Simulation summary

Calculations on Ga₂AsBi [I4̄2d] with vdW-DF3-opt2 yield a C33 of 74.76 GPa, a C44 of 34.86 GPa and a Poisson's ratio from the Hill-averaged bulk and shear moduli of 0.261.
Calculations on RhGa4Al [I4/mcm] with HISS yield a C33 of 230.7 GPa, a C44 of 17.64 GPa and a Poisson's ratio from the Hill-averaged bulk and shear moduli of 0.348.
With PBEsol, we obtain for Co₂Cu₂Al [R3̄m] a C33 of 374.0 GPa, a C44 of 71.33 GPa, a Poisson's ratio from the Hill-averaged bulk and shear moduli of 0.303, an aggregate compressional wave velocity V_P of 6.105 km/s, a transverse acoustic velocity v_T in polycrystalline form of 3.243 km/s and a Debye temperature from elastic constants of 482.3 K.
With r²SCAN+D3(BJ), we obtain for ZrHf₂Se₆ [P3̄1m] a C33 of 38.03 GPa, a C44 of 11.11 GPa and a Poisson's ratio from the Hill-averaged bulk and shear moduli of 0.215.
With r2SCAN, we obtain for BeCd₄Se₅ [I4̄] a C33 of 74.76 GPa, a C44 of 27.89 GPa, a Poisson's ratio from the Hill-averaged bulk and shear moduli of 0.341, an aggregate compressional wave velocity V_P of 3.914 km/s, a transverse acoustic velocity v_T in polycrystalline form of 1.921 km/s and a Debye temperature from elastic constants of 216.8 K.
With HSE12s, we obtain for Ta₂RuNiSn₂ [I4̄2d] a C33 of 294.3 GPa, a C44 of 85.96 GPa, a Poisson's ratio from the Hill-averaged bulk and shear moduli of 0.294, an aggregate compressional wave velocity V_P of 5.081 km/s, a transverse acoustic velocity v_T in polycrystalline form of 2.744 km/s and a Debye temperature from elastic constants of 345.5 K.
With PBEsol, we obtain for Zr₈Ga₄BC₃ [R3̄m] a C33 of 191.0 GPa, a C44 of 58.24 GPa, a maximum phonon frequency at Γ (simulation cell) of 621.4 cm⁻¹, an energy of mixing ΔE_mix (reference states: Zr₂GaC and Zr₂GaB, both in space group R3̄m) of 0.572 meV atom⁻¹, a Poisson's ratio from the Hill-averaged bulk and shear moduli of 0.279 and an aggregate compressional wave velocity V_P of 5.713 km/s.
With LDA, we obtain for Sn₅Ge₃Si₄ [P3m1] a C33 of 144.2 GPa, a C44 of 31.41 GPa, a Poisson's ratio from the Hill-averaged bulk and shear moduli of 0.271 and a Vickers hardness predicted by an empirical model of 5.106 GPa.
With PBEsol, we obtain for In₂Au₂Sn [P3̄m1] a C33 of 80.52 GPa, a C44 of 10.88 GPa, a Poisson's ratio from the Hill-averaged bulk and shear moduli of 0.436, an aggregate compressional wave velocity V_P of 2.787 km/s, a transverse acoustic velocity v_T in polycrystalline form of 0.938 km/s and a Debye temperature from elastic constants of 111.4 K.
With PBEsol, we obtain for Ta5Rh4Pt [P4/mmm] a C33 of 436.7 GPa, a C44 of 132.0 GPa, a Poisson's ratio from the Hill-averaged bulk and shear moduli of 0.327, an aggregate compressional wave velocity V_P of 4.963 km/s, a transverse acoustic velocity v_T in polycrystalline form of 2.516 km/s and a Debye temperature from elastic constants of 336.9 K.
Calculations on Mg₂CeSi₂ [P4/mmm] with PBEsol yield a C33 of 168.0 GPa, a C44 of 50.09 GPa, a maximum site-projected spin moment of 0.460 μ_B, a Poisson's ratio from the Hill-averaged bulk and shear moduli of 0.194, an aggregate compressional wave velocity V_P of 5.969 km/s and a transverse acoustic velocity v_T in polycrystalline form of 3.679 km/s.
Calculations on CuHg2GaS4 [I-4] with PBEsol yield a C33 of 87.29 GPa, a C44 of 34.19 GPa and a Poisson's ratio from the Hill-averaged bulk and shear moduli of 0.349.
Calculations on CaCuBi [P6̄2m] with PBEsol yield a C33 of 99.42 GPa, a C44 of 41.78 GPa, a Poisson's ratio from the Hill-averaged bulk and shear moduli of 0.271, an aggregate compressional wave velocity V_P of 3.581 km/s, a transverse acoustic velocity v_T in polycrystalline form of 2.008 km/s and a Debye temperature from elastic constants of 234.7 K.
With HSE06, we obtain for Ba3InSb2O9 [P-3m1] a C33 of 252.3 GPa, a C44 of 83.91 GPa and a Poisson's ratio from the Hill-averaged bulk and shear moduli of 0.257.
With PBEsol, we obtain for ScZrTiAl [P4/nmm] a C33 of 141.1 GPa, a C44 of 55.25 GPa, a Poisson's ratio from the Hill-averaged bulk and shear moduli of 0.273, an aggregate compressional wave velocity V_P of 5.854 km/s, a transverse acoustic velocity v_T in polycrystalline form of 3.272 km/s and a Debye temperature from elastic constants of 406.3 K.
With PBEsol, we obtain for CsRbPtC2 [P3m1] a C33 of 307.0 GPa, a C44 of 4.78 GPa and a Poisson's ratio from the Hill-averaged bulk and shear moduli of 0.316.
Calculations on ordered Mg₀.₅Zn₀.₅SiP₂ [I4̄] with PBEsol yield a C33 of 113.4 GPa, a C44 of 56.36 GPa, a Poisson's ratio from the Hill-averaged bulk and shear moduli of 0.287, an aggregate compressional wave velocity V_P of 7.019 km/s, a transverse acoustic velocity v_T in polycrystalline form of 3.837 km/s and a Debye temperature from elastic constants of 471.3 K.
Calculations on Ba4AgZn [P4/mmm] with HSE06 yield a C33 of 26.20 GPa, a C44 of 7.91 GPa and a Poisson's ratio from the Hill-averaged bulk and shear moduli of 0.230.
Calculations on Cr₃WMo₂C₆ [P3m1] with PBEsol yield a C33 of 869.1 GPa, a C44 of 278.6 GPa and a Poisson's ratio from the Hill-averaged bulk and shear moduli of 0.218.
Calculations on W₅RuIr₄ [P4/mmm] with PBEsol yield a C33 of 597.4 GPa, a C44 of 236.6 GPa, a Poisson's ratio from the Hill-averaged bulk and shear moduli of 0.266, an aggregate compressional wave velocity V_P of 5.545 km/s, a transverse acoustic velocity v_T in polycrystalline form of 3.131 km/s and a Debye temperature from elastic constants of 423.4 K.
Calculations on BaAg₂Ga₃ [P6/mmm] with r2SCAN yield a C33 of 126.0 GPa, a C44 of 36.42 GPa, a Poisson's ratio from the Hill-averaged bulk and shear moduli of 0.287, an aggregate compressional wave velocity V_P of 3.772 km/s, a transverse acoustic velocity v_T in polycrystalline form of 2.061 km/s and a Debye temperature from elastic constants of 246.2 K.
With PBEsol, we obtain for Pt3SeTe5 [P31m] a C33 of 60.14 GPa, a C44 of 36.12 GPa, a Poisson's ratio from the Hill-averaged bulk and shear moduli of 0.256, an aggregate compressional wave velocity V_P of 3.337 km/s, a transverse acoustic velocity v_T in polycrystalline form of 1.911 km/s and a Debye temperature from elastic constants of 220.2 K.
With r2SCAN, we obtain for BeCdSi₂P₄ [I4̄] a C33 of 145.3 GPa, a C44 of 71.50 GPa, a Poisson's ratio from the Hill-averaged bulk and shear moduli of 0.243, an aggregate compressional wave velocity V_P of 7.073 km/s, a transverse acoustic velocity v_T in polycrystalline form of 4.120 km/s and a Debye temperature from elastic constants of 511.0 K.
With PBEsol, we obtain for ordered Hf₂CSi₀.₅Ge₀.₅ [P6̄m2] a C33 of 300.7 GPa, a C44 of 126.6 GPa, a Poisson's ratio from the Hill-averaged bulk and shear moduli of 0.235, an aggregate compressional wave velocity V_P of 5.263 km/s, a transverse acoustic velocity v_T in polycrystalline form of 3.096 km/s and a Debye temperature from elastic constants of 411.3 K.
Calculations on Ta₂Mo [P4/nmm] with PBEsol yield a C33 of 314.4 GPa, a C44 of 80.17 GPa, a Poisson's ratio from the Hill-averaged bulk and shear moduli of 0.347, an aggregate compressional wave velocity V_P of 4.695 km/s, a transverse acoustic velocity v_T in polycrystalline form of 2.273 km/s and a Debye temperature from elastic constants of 296.9 K.
Calculations on Ru2IrCuAl2 [P4/mmm] with BEEF-vdW yield a C33 of 282.2 GPa, a C44 of 136.8 GPa, a Poisson's ratio from the Hill-averaged bulk and shear moduli of 0.281, an aggregate compressional wave velocity V_P of 5.731 km/s, a transverse acoustic velocity v_T in polycrystalline form of 3.161 km/s and a Debye temperature from elastic constants of 439.9 K.
Calculations on Pd₈Al [I4/mmm] with PBEsol yield a C33 of 239.2 GPa, a C44 of 88.56 GPa, a Poisson's ratio from the Hill-averaged bulk and shear moduli of 0.370, an aggregate compressional wave velocity V_P of 4.946 km/s, a transverse acoustic velocity v_T in polycrystalline form of 2.244 km/s and a Debye temperature from elastic constants of 309.6 K.
With PBEsol, we obtain for PtNi₄Cu₄ [I4/mmm] a C33 of 266.3 GPa, a C44 of 119.7 GPa, a Poisson's ratio from the Hill-averaged bulk and shear moduli of 0.335, an aggregate compressional wave velocity V_P of 5.296 km/s, a transverse acoustic velocity v_T in polycrystalline form of 2.641 km/s and a Debye temperature from elastic constants of 393.1 K.
With HSE06, we obtain for Sr₂Pt₄Zn₃Al [P4̄m2] a C33 of 143.1 GPa, a C44 of 30.34 GPa and a Poisson's ratio from the Hill-averaged bulk and shear moduli of 0.357.
Calculations on VNi₃ [P6₃/mmc] with r2SCAN yield a C33 of 432.8 GPa, a C44 of 72.94 GPa, a Poisson's ratio from the Hill-averaged bulk and shear moduli of 0.310, an aggregate compressional wave velocity V_P of 6.604 km/s, a transverse acoustic velocity v_T in polycrystalline form of 3.463 km/s and a Debye temperature from elastic constants of 520.6 K.
With PBEsol, we obtain for K₂AgAuTe₂ [P6̄m2] a C33 of 25.49 GPa, a C44 of 10.97 GPa, a Poisson's ratio from the Hill-averaged bulk and shear moduli of 0.277, an aggregate compressional wave velocity V_P of 2.964 km/s, a transverse acoustic velocity v_T in polycrystalline form of 1.647 km/s and a Debye temperature from elastic constants of 174.3 K.
Calculations on LaAu₂In [P6₃/mmc] with PBEsol yield a C33 of 141.1 GPa, a C44 of 29.74 GPa, a Poisson's ratio from the Hill-averaged bulk and shear moduli of 0.351, an aggregate compressional wave velocity V_P of 3.386 km/s, a transverse acoustic velocity v_T in polycrystalline form of 1.622 km/s and a Debye temperature from elastic constants of 190.8 K.